Computed values

Compound & Space group & Case & Theory & Remark & Result \\
\hline
Ca2MgMoN4 & Pmn21 & holes & HSE06 + spin-orbit coupling & - & Seebeck coefficient at 300 K (doping 1e+18 per cm³) 637 μV/K; Seebeck coefficient at 300 K (doping 1e+19 per cm³) 439 μV/K; Seebeck coefficient at 300 K (doping 1e+20 per cm³) 244 μV/K; Seebeck coefficient at 300 K (doping 1e+21 per cm³) 88 μV/K \\
Pb2PdCl6 & P21/c & holes & r2SCAN + spin-orbit coupling & - & Seebeck coefficient at 300 K (doping 1e+18 per cm³) 704 μV/K; Seebeck coefficient at 300 K (doping 1e+19 per cm³) 505 μV/K; Seebeck coefficient at 300 K (doping 1e+20 per cm³) 306 μV/K; Seebeck coefficient at 300 K (doping 1e+21 per cm³) 107 μV/K \\
orthorhombic Cu₂GeSe₃ & No. 44 & electrons & r2SCAN + spin-orbit coupling & The undoped crystal's own electrons and holes change the coefficient by 10 μV/K or more up to 10²⁰ per cm³ at 300 K, up to 10²⁰ at 600 K and up to 10²¹ at 900 K, and the second set's often at heavier doping and lower temperature too. Those values, of which some even have their sign reversed, hang on the overlap, and on giving electrons and holes the same relaxation time. r2SCAN can close a real gap & Seebeck coefficient at 300 K (doping 1e+18 per cm³) 3 μV/K; Seebeck coefficient at 300 K (doping 1e+19 per cm³) 2 μV/K; Seebeck coefficient at 300 K (doping 1e+20 per cm³) -3 μV/K; Seebeck coefficient at 300 K (doping 1e+21 per cm³) -25 μV/K \\
tetragonal LiGeBO₄ & No. 82 & electrons & HSE06 + spin-orbit coupling & - & Seebeck coefficient at 300 K (doping 1e+18 per cm³) -422 μV/K; Seebeck coefficient at 300 K (doping 1e+19 per cm³) -230 μV/K; Seebeck coefficient at 300 K (doping 1e+20 per cm³) -78 μV/K \\
monoclinic calcium bismuth oxide CaBi₂O₄ & No. 15 & holes & r2SCAN + spin-orbit coupling & The holes are so heavy that they may hop rather than move in bands, which the calculation assumes & Seebeck coefficient at 300 K (doping 1e+18 per cm³) 684 μV/K; Seebeck coefficient at 300 K (doping 1e+19 per cm³) 486 μV/K; Seebeck coefficient at 300 K (doping 1e+20 per cm³) 290 μV/K; Seebeck coefficient at 300 K (doping 1e+21 per cm³) 104 μV/K \\
cubic barium osmium hydride Ba₂OsH₆ & No. 225 & electrons & r2SCAN + spin-orbit coupling & - & Seebeck coefficient at 300 K (doping 1e+18 per cm³) -712 μV/K; Seebeck coefficient at 300 K (doping 1e+19 per cm³) -514 μV/K; Seebeck coefficient at 300 K (doping 1e+20 per cm³) -315 μV/K; Seebeck coefficient at 300 K (doping 1e+21 per cm³) -114 μV/K \\
Ba4VN4 & P-1 & electrons & r2SCAN + spin-orbit coupling & The undoped crystal's own electrons and holes change the coefficient by 10 μV/K or more up to 10¹⁹ per cm³ at 300 K, up to 10²⁰ at 600 K and up to 10²¹ at 900 K, and the second set's often at heavier doping and lower temperature too. Those values hang on the gap, and on giving electrons and holes the same relaxation time. r2SCAN usually makes a gap too narrow. HSE06 gives these bands a gap of 0.36 eV & Seebeck coefficient at 300 K (doping 1e+18 per cm³) -107 μV/K; Seebeck coefficient at 300 K (doping 1e+19 per cm³) -289 μV/K; Seebeck coefficient at 300 K (doping 1e+20 per cm³) -165 μV/K; Seebeck coefficient at 300 K (doping 1e+21 per cm³) -56 μV/K \\
rhombohedral Ca3SiO5 & R3m & electrons & r2SCAN + spin-orbit coupling & - & Seebeck coefficient at 300 K (doping 1e+18 per cm³) -410 μV/K; Seebeck coefficient at 300 K (doping 1e+19 per cm³) -219 μV/K; Seebeck coefficient at 300 K (doping 1e+20 per cm³) -73 μV/K \\